Calculated properties

## tetragonal Sc4AlN5 (110) in I4/mmm, 6.7 Å slab
PET-MAD-S 1.6 (machine-learned potential) results
surface formation energy: 1.33 J/m2